Calculated properties

According to r²SCAN+U, TiWO5 (#8) has a formation enthalpy of -2.57 eV/atom.

At the r2SCAN level, Ba3Bi3TaO12 (#166) shows a formation enthalpy of -2.13 eV/atom.